{"formula": "monoclinic ZrO2", "sg": "P21/c", "case": "C on O's site, threefold O site, charge -2, no free-carrier scattering, 1e20 defects/cm³", "xc": "HSE06 (partly with r2SCAN force constants) + T-matrix and Boltzmann transport", "remark": "the same calculation in r2SCAN missed its lab check on dopants that give free carriers; the defect's scattering is probably a little low; the host's anharmonic force constants fit less well than usual", "average phonon-defect scattering rate at 1.5 THz due to force-constant changes only [ns⁻¹]": 4.0, "average phonon-defect scattering rate at 2 THz due to force-constant changes only [ns⁻¹]": 18, "average phonon-defect scattering rate at 3 THz due to force-constant changes only [ns⁻¹]": 82, "average phonon-defect scattering rate at 4 THz due to force-constant changes only [ns⁻¹]": 88, "average phonon-defect scattering rate at 6 THz due to force-constant changes only [ns⁻¹]": 66, "average phonon-defect scattering rate at 8 THz due to force-constant changes only [ns⁻¹]": 85}
{"formula": "4H-SiC", "case": "Cl_i defect, polytype 4H, defect charge +1, defect conc. 1E20/cm3, excl. free-carrier scattering", "xc": "r2SCAN + T-matrix and Boltzmann transport", "remark": "this method missed its lab check on dopants that give free carriers; the defect's scattering is probably a little low", "average phonon-defect scattering rate at 2 THz due to force-constant changes only [ns⁻¹]": 0.060, "average phonon-defect scattering rate at 3 THz due to force-constant changes only [ns⁻¹]": 0.34, "average phonon-defect scattering rate at 4 THz due to force-constant changes only [ns⁻¹]": 1.3, "average phonon-defect scattering rate at 6 THz due to force-constant changes only [ns⁻¹]": 11, "average phonon-defect scattering rate at 8 THz due to force-constant changes only [ns⁻¹]": 96, "average phonon-defect scattering rate at 12 THz due to force-constant changes only [ns⁻¹]": 96}
{"formula": "diamond (C)", "case": "W_C defect, 1 × 10²⁰ cm⁻³ defects in the -1 charge state, 1 unpaired electron each, excluding scattering by free carriers", "xc": "PBEsol (partly with r2SCAN force constants) + T-matrix and Boltzmann transport", "remark": "the same calculation in r2SCAN missed its lab check on dopants that give free carriers; leaves out scattering by the defect's spin or reorientation; rough, as its electronic state depends on the k-points; rough, as its distortion may be an artifact of one k-point; the force constants are rough; sensitive to a small gap between the defect's levels", "average phonon-defect scattering rate at 4 THz due to force-constant changes only [ns⁻¹]": 2.6, "average phonon-defect scattering rate at 6 THz due to force-constant changes only [ns⁻¹]": 20, "average phonon-defect scattering rate at 8 THz due to force-constant changes only [ns⁻¹]": 130, "average phonon-defect scattering rate at 12 THz due to force-constant changes only [ns⁻¹]": 210, "average phonon-defect scattering rate at 16 THz due to force-constant changes only [ns⁻¹]": 220, "average phonon-defect scattering rate at 24 THz due to force-constant changes only [ns⁻¹]": 110}
{"formula": "ZnInGaO4", "sg": "No. 160", "case": "Pt_In defect, ordered host, 1×10²⁰ defects per cm³ in charge state +1, excluding free-carrier scattering", "xc": "r2SCAN + T-matrix and Boltzmann transport", "remark": "this method missed its lab check on dopants that give free carriers; the defect's scattering is probably a little low; the real, disordered material conducts heat much less well", "average phonon-defect scattering rate at 0.5 THz due to force-constant changes only [ns⁻¹]": 0.0090, "average phonon-defect scattering rate at 1 THz due to force-constant changes only [ns⁻¹]": 0.14, "average phonon-defect scattering rate at 1.5 THz due to force-constant changes only [ns⁻¹]": 0.81}
{"formula": "Ge", "case": "B_i defect, -1 charge state, 1 × 10²⁰ defects per cm³, excluding phonon scattering by free carriers", "xc": "HSE06 (partly with r2SCAN force constants) + T-matrix and Boltzmann transport", "remark": "the same calculation in r2SCAN missed its lab check on dopants that give free carriers; rough, as its electronic state depends on the k-points", "average phonon-defect scattering rate at 0.5 THz due to force-constant changes only [ns⁻¹]": 0.14, "average phonon-defect scattering rate at 1 THz due to force-constant changes only [ns⁻¹]": 3.5, "average phonon-defect scattering rate at 1.5 THz due to force-constant changes only [ns⁻¹]": 62, "average phonon-defect scattering rate at 2 THz due to force-constant changes only [ns⁻¹]": 110, "average phonon-defect scattering rate at 3 THz due to force-constant changes only [ns⁻¹]": 82, "average phonon-defect scattering rate at 4 THz due to force-constant changes only [ns⁻¹]": 72}